DFT results

At the r2SCAN meta-GGA level, NaCl-type lanthanum phosphide shows a speed of sound (longitudinal, polycrystalline) of 5.269 km/s, an aggregate shear-wave velocity VS of 3.079 km/s and a Debye temperature from elastic wave velocities of 335.2 K.

At the LDA+U level, Mg4ZnS3Se2 (space group R3m, #160) (-0.5% biaxial strain in the (0001) plane) shows a volume of 22 Å³/atom.

According to r2SCAN+rVV10, SnBi4S7 (space group P-3m1) has a volume of 26 Å³/atom.

At the DFT-LDA level, Co2NbSi2 (space group I4/mmm, #139) shows a mean density of states in a window of roughly ±0.2 eV centred on EF of 0.493 states/eV per atom.

According to DFT (PBEsol), B2 VRu (space group Pm-3m) has an aggregate shear-wave velocity VS of 3.048 km/s and a Debye temperature from elastic wave velocities of 433.1 K.

At the HSE06 hybrid DFT level, Ti2HfSb (space group P4/mmm, #123) shows a computed band-gap energy of 0.0 eV.

According to DFT (PBEsol), Mo6CoCu (space group Pm-3, #200) has a magnetic moment per atom of 0.1 Bohr magnetons per atom.

At the DFT (PBEsol) level, Rb2SeO2F4 (space group I4/mmm, #139) shows a static εr of 6.

According to LC-ωPBE, AgInGeTe3S (space group P1, #1) has a computed band-gap energy of 5.7 eV.

According to DFT-LDA, Cs2K2Mg4SbP3 (space group I4mm, #107) has a Debye temperature from elastic wave velocities of 236.1 K.

According to WC, BaBiO2I (space group I4mm) has a computed smallest direct gap of 2.032 eV.

According to DFT (PBEsol), antifluorite dimagnesium carbide (+3% biaxial strain in the (001) plane, other dimensions held) (remark: doubtful) has a mean clamped-ion dielectric constant of 9.554 and a long-wavelength index of refraction (isotropic average) of 3.091.